Computed values

[r2SCAN] monoclinic Zn2TeF8 in C2/m, No. 12: elastic constant (C46) = 3.9 GPa
[r2SCAN] ScTi3 in P63/mmc: elastic constant (C11) = 154 GPa, elastic constant (C12) = 70.9 GPa, elastic constant (C13) = 51.2 GPa, elastic constant (C33) = 141 GPa, elastic constant (C44) = 45.6 GPa
[r2SCAN] monoclinic ordered Sc3CSe1.5S0.5 in C2/m, No. 12: elastic constant (C44) = 80.6 GPa, elastic constant (C55) = 82.0 GPa, elastic constant (C66) = 83.0 GPa, elastic constant (C15) = -12.7 GPa, elastic constant (C25) = 13.7 GPa, elastic constant (C35) = 0.7 GPa
[r2SCAN] monoclinic VSrF7 in P21/m, No. 11: elastic constant (C44) = 31.1 GPa, elastic constant (C55) = 37.1 GPa, elastic constant (C66) = 23.1 GPa, elastic constant (C15) = -0.1 GPa, elastic constant (C25) = -3.8 GPa, elastic constant (C35) = 18.1 GPa
[r2SCAN] trigonal ordered Ba0.5Ca0.5CuSi in P-3m1, No. 164: elastic constant (C11) = 111 GPa, elastic constant (C12) = 58.0 GPa, elastic constant (C13) = 36.4 GPa, elastic constant (C33) = 83.4 GPa, elastic constant (C44) = 32.8 GPa, elastic constant (C14) = 3.6 GPa
[r²SCAN+U] monoclinic MoSrSiO5 in C2/c, No. 15: elastic constant (C44) = 25.9 GPa, elastic constant (C55) = 91.9 GPa, elastic constant (C66) = 50.8 GPa, elastic constant (C15) = 47.6 GPa, elastic constant (C25) = 12.7 GPa, elastic constant (C35) = -31.0 GPa
[r²SCAN+rVV10] triclinic C8H9NOS in P-1, No. 2: elastic constant (C24) = 0.8 GPa, elastic constant (C25) = -0.2 GPa, elastic constant (C26) = 1.9 GPa, elastic constant (C34) = 8.0 GPa, elastic constant (C35) = 2.0 GPa, elastic constant (C36) = 1.3 GPa
[r2SCAN] Lu3CuO6 in P-1: elastic constant (C44) = 74.4 GPa, elastic constant (C55) = 96.3 GPa, elastic constant (C66) = 51.4 GPa, elastic constant (C14) = 5.4 GPa, elastic constant (C15) = -9.2 GPa, elastic constant (C16) = -8.2 GPa
[r2SCAN] monoclinic Al3ZnCa2 in Cm, No. 8: elastic constant (C46) = 12.9 GPa
[r2SCAN] tetragonal Ga5CoTm in P4/mmm, No. 123: elastic constant (C11) = 197 GPa, elastic constant (C12) = 40.2 GPa, elastic constant (C13) = 59.2 GPa, elastic constant (C33) = 190 GPa, elastic constant (C44) = 58.3 GPa, elastic constant (C66) = 52.2 GPa
[r2SCAN] CuPtF6 in P-1: elastic constant (C11) = 63.6 GPa, elastic constant (C12) = 24.2 GPa, elastic constant (C13) = 41.0 GPa, elastic constant (C22) = 58.9 GPa, elastic constant (C23) = 43.9 GPa, elastic constant (C33) = 99.5 GPa
[r2SCAN] monoclinic BaLa2IrO8 in P2/m, No. 10: elastic constant (C46) = -9.6 GPa
[r2SCAN] orthorhombic AuPd2Zr2 in Cmcm, No. 63: elastic constant (C44) = 35.7 GPa, elastic constant (C55) = 53.2 GPa, elastic constant (C66) = 46.0 GPa
[r²SCAN+U] triclinic V4O3F9 in P1, No. 1: elastic constant (C45) = -0.6 GPa, elastic constant (C46) = 2.4 GPa, elastic constant (C56) = 24.1 GPa
[r2SCAN] rhombohedral IrMn3Ta2 in R-3m, No. 166: elastic constant (C11) = 307 GPa, elastic constant (C12) = 99.8 GPa, elastic constant (C13) = 101 GPa, elastic constant (C33) = 388 GPa, elastic constant (C44) = 131 GPa, elastic constant (C14) = 16.7 GPa
[r2SCAN] rhombohedral ordered Ba1.5Sr0.5MgTeO6 in R3m, No. 160: elastic constant (C11) = 250 GPa, elastic constant (C12) = 74.2 GPa, elastic constant (C13) = 60.5 GPa, elastic constant (C33) = 263 GPa, elastic constant (C44) = 74.2 GPa, elastic constant (C14) = -18.7 GPa